At the r2SCAN level, rhombohedral RbHf4Zr2TiN8 [R-3m] shows a fractional area of the dominant set of symmetry-equivalent faces on the Wulff polyhedron of 73 %, a degree of elongation of the equilibrium particle shape of 1 and a particle sphericity from the Wulff construction of 0.57.
According to r2SCAN, Hf5BN3 [Cm] (remark: 56% if the elements aren't told apart) has a fractional area of the dominant set of symmetry-equivalent faces on the Wulff polyhedron of 33 %.
At the r2SCAN level, Y3Mn4Fe4ScO16 [P1] shows a fractional area of the dominant set of symmetry-equivalent faces on the Wulff polyhedron of 42 %.
At the r2SCAN level, CsTa14W2Si16N40 [Amm2] shows a fractional area of the dominant set of symmetry-equivalent faces on the Wulff polyhedron of 92 % and a mean surface energy of the equilibrium morphology of 0.29 J m-2.